DFT results

The (010) surface of Ga3NP2 (space group Imm2) (16.4 Å film) was studied in HSEsol, where its theoretical direct band gap equals 1.074 eV.
Within r2SCAN meta-GGA, Ba2 S4 Se1 Si1 (space group Cm, No. 8) (remark: doubtful) is found to have a harmonic average of the effective mass of holes over crystal directions of 1.105 mₑ.
Within rMS-RPBEl, neutral V_Si (site 2 of 5) in C1 Si4 (space group C2, No. 5) (40-atom supercell, Si-rich conditions) (remark: doubtful: it includes the strain energy of another functional's geometry) is found to have a formation enthalpy of 3.1 eV.
Within r2SCAN+SOC, Sn_Ge in Co7 Ge6 Zr4 (space group Im-3m, No. 229) (1 out of 12) is found to have an energy of substitution of 1.1 eV.
Neutral Ni_Pd in Al1 Ni1 Pd1 Rh1 (space group F-43m, No. 216) (32-atom simulation cell, with respect to the elemental phases) was studied in DFT-LDA (remark: doubtful), where its formation enthalpy equals 0.5 eV.
Within vdW-DF-cx, Ga1 In2 N1 Sb2 (space group P3m1, No. 156) is found to have a N(E) within ~0.2 eV of E_F of 0.220 states/eV per atom.
Within r2SCAN+rVV10, neutral He_i in Si2 Y3 (space group P4/mbm, No. 127) (30-atom supercell) is found to have a N(E) within ~0.4 eV of E_F of 0.751 states/eV per atom.
S3 Sb1 Sc1 (space group P21/m, No. 11) was studied in r2SCAN+D3(BJ), where its m_e* equals 0.73 mₑ.
At1 Ca1 H1 O1 (space group C2/m, No. 12) was studied in TM (remark: doubtful: it includes the strain energy of another functional's geometry), where its ΔE_f equals -1.8 eV per atom.
Ag_Hg (site 1 of 2) in Be1 Hg3 S4 (space group I-42m, No. 121) (1 out of 24) was studied in HSE06 hybrid DFT, where its total magnetization of the cell equals 1 μB and its largest atomic spin magnetic moment equals 0.192 μB.
A (001) film of NiCu (about 12 Å thick, with Mn for the outermost Cu) was studied in mBEEF, where its N(E) within ~0.2 eV of E_F equals 0.683 states/eV per atom, its spin polarisation in the vicinity of the Fermi level equals -49.76 % and its largest atomic spin magnetic moment equals 4.097 μB.
The (100) surface plane of Pd1 Te5 (space group P2/m, No. 10) (5.1 Å thin film) was studied in r2SCAN meta-GGA, where its average nearest-neighbor distance equals 2.793 Å, its extent of the slab's atomic coordinates along the surface normal equals 2.913 Å and its separation of the closest pair of atoms equals 2.723 Å.
Within OFR2, neutral Sc_Si (next to 6 Sc and 3 Zr) in Sc1 Si1 Zr1 (space group P-62m, No. 189) (27-atom supercell) is found to have a N(E) within ~0.4 eV of E_F of 0.968 states/eV per atom.
Within r2SCAN meta-GGA, Hf2N2Se (space group P63/mmc) is found to have a m_e* of 0.42 mₑ.
Within DFT (PBEsol), neutral V_Se (site 2 of 2) in As1 Cu5 Se6 (space group C2/m, No. 12) (36-atom supercell) is found to have a N(E) within ~0.4 eV of E_F of 0.455 states/eV per atom.
Within BEEF-vdW, the (100) surface plane of B2 Co1 Ir1 Sr1 (space group I-4m2, No. 119) (3.7 Å thin film) (remark: doubtful) is found to have a N(E) within ~0.2 eV of E_F of 0.550 states/eV per atom.